PET-OMat-S (machine-learned potential) gives CuCoW2 (Pmm2) a lowest q = 0 optical phonon frequency ν_opt (minus sign if imaginary) of 54.64 cm-1.

r²SCAN+rVV10 predicts that SnCdSe2 (P63mc) has a theoretical band gap of 0.53 eV.

rVV10 gives Hg2PI2 (P-1) (remark: doubtful) an electron effective mass m* of 0.33 m_0.

HSE03 gives In2Cu2MgS5 (Cm) a theoretical smallest valence-to-conduction band gap at the same k-point of 1.098 eV.

PBEsol predicts that BiAcNa2Se4 (P2/m) has a B_0 of 35 GPa.

LDA predicts that KAlSe2 (I-42d) has a formation energy from the elements of -1.13 eV per atom.

r2SCAN predicts that Bi4O7 (P-1) (-1% (001) biaxial strain) has a low-frequency dielectric constant of 34.1.

LDA gives Bi2ScAlO6 (R3) (-0.75% biaxial strain in the (0001) plane) a volume of 11.8 A^3/atom.